DFT results

Q: What does LDA give for substitutional indium on the magnesium site (13-fold site) in Ag₂RhMg₃ (space group P4/mmm, no. 123) (on 1 of 12 sublattice sites)?
A: The DOS near EF (about ±0.4 eV) is 0.295 states/eV per atom.